Crystal; Space group; experimental value; Theory; Result
Y4PtSe2S; P2/m; -; DFT (r2SCAN); formation energy -1.9 eV per atom
hexagonal Al3Au2La; No. 191; -; DFT (r2SCAN); "real permittivity ε′ at 633 nm -1.9; imaginary part of the dielectric function at 633 nm 20"
monoclinic LiAsSe2; No. 9; -; DFT (r2SCAN); "distance between the nearest arsenic and selenium atoms 2.33 Å; distance between the nearest lithium and selenium atoms 2.79 Å"
orthorhombic Pd2HoGe; No. 62; -; DFT (r2SCAN); "Pd-site Vzz -5.52 ×10²¹ V/m²; ηQ(Pd) 0.52; absolute value of eQV_zz/h at the palladium nucleus 88.0 MHz; highest Pd NQR frequency 25.2 MHz; Ge-site Vzz 5.29 ×10²¹ V/m²; ηQ(Ge) 0.65"
Pd2RhSe6; C2/m; -; r2SCAN+rVV10; "4d-projected local density of states at the Fermi level per eV per palladium atom 0.10; 4d-projected local density of states at the Fermi level per eV per rhodium atom 0.32; 4p-projected local density of states at the Fermi level per eV per selenium atom 0.28"
orthorhombic Bi2InK2Cs; No. 72; -; r2SCAN+rVV10; "distance between the nearest indium and bismuth atoms 2.99 Å; distance between the nearest potassium and bismuth atoms 3.52 Å; shortest Cs–Cs bond length 3.86 Å"
RbNaPbF6; P312; -; DFT (r2SCAN); "me* (DOS) 1.3 mₑ; effective conduction band density of states (300 K) 3.6e+19 per cm³; energy offset of the second conduction band from the first 4.70 eV; effective mass of a hole (m*h) 25 mₑ; hole density-of-states effective mass 33 mₑ; NV (300 K) 4.7e+21 per cm³"
Ag4Au3In2; C2/m; -; DFT (r2SCAN); formation energy -0.1 eV per atom
monoclinic VMg3Cs2F12; No. 12; -; r2SCAN+U; mean atomic volume 15 Å³/atom
Lu2Mo4O15; P21/c; -; DFT (r2SCAN); energy separation between the two highest valence bands 0.00 eV
orthorhombic Be3Cs2Se4; No. 72; -; DFT (r2SCAN); "mean net atomic charge of Cs from Bader analysis 0.79 e; mean net atomic charge of Be from Bader analysis 1.64 e; mean net atomic charge of Se from Bader analysis -1.62 e"
Sr2Au4In3Ge; P-4m2; -; DFT (r2SCAN); "distance between the nearest gold and indium atoms 2.70 Å; distance between the nearest gold and germanium atoms 2.73 Å; distance between the nearest strontium and indium atoms 3.60 Å"
rhombohedral TaSr3NaO6; No. 167; -; DFT (r2SCAN); "pressure coefficient of the band gap dE_g/dP 8.4 meV/GPa; computed derivative of the band gap with respect to ln V -0.86 eV; computed volume deformation potential of the minimum direct band gap -0.86 eV; bulk modulus −V(∂P/∂V) 102 GPa"
La3Al2Ge2; Immm; -; DFT (r2SCAN); electronic DOS at the Fermi energy 0.39 per eV per atom
Sr2Ca2In2N; I41/amd; -; DFT (r2SCAN); bulk modulus B0 42 GPa
triclinic C14H8Mn2MoN12; No. 2; -; r2SCAN+rVV10; hole eff. mass (c direction) 3.8 mₑ
orthorhombic Ta2MgO6; No. 31; -; DFT (r2SCAN); energy separation between the two highest valence bands 0.00 eV
tetragonal In2CdGeN4; No. 121; -; DFT (r2SCAN); "electron mass m* in the basal (ab) plane 0.084 mₑ; conduction-band effective mass along c 0.067 mₑ"
rhombohedral Cr3MnNa3O8; No. 166; -; r2SCAN+U; mean atomic volume 11 Å³/atom
orthorhombic Rh2Si; No. 62; -; DFT (r2SCAN); "Rh 4d orbital occupancy per atom 8.4; EF-referenced center of mass of the occupied Rh 4d partial DOS -3.03 eV; Si 3p orbital occupancy per atom 2.6; EF-referenced center of mass of the occupied Si 3p partial DOS -4.75 eV"
Pt2Si; P-62m; -; DFT (r2SCAN); "interband imaginary permittivity ε″ at 3 eV 14; interband imaginary permittivity ε″ at 5 eV 9.0"
AlPO4-31; No. 148; AlPO4 (α-quartz type, P3121): longitudinal speed of sound 5.29 km/s (298 K, Hill average from single-crystal constants, ultrasonic pulse), transverse speed of sound 3.55 km/s (298 K, Hill average from single-crystal constants, ultrasonic pulse), Debye temperature 492.5 K (298 K, from elastic constants, ultrasonic pulse); DFT (r2SCAN); "K/μ 1.39; speed of longitudinal sound waves 4.33 km s⁻¹; transverse speed of sound 2.62 km s⁻¹; mean sound velocity vm 2.90 km s⁻¹; Debye temperature θD 332 K; κ_min 0.79 W/(m·K)"
YMg5Rh6; Cmmm; -; DFT (r2SCAN); "volume-specific absorption cross-section σ_abs/V of a small sphere in H₂O (400–700 nm) 23 μm²/μm³; volume-specific absorption cross-section σ_abs/V of a small sphere in H₂O (700–1350 nm) 6.4 μm²/μm³"
trigonal InAcIO6; No. 149; -; DFT (r2SCAN); "mean net atomic charge of In from Bader analysis 1.98 e; mean net atomic charge of Ac from Bader analysis 2.42 e; mean net atomic charge of I from Bader analysis 2.98 e; mean net atomic charge of O from Bader analysis -1.23 e"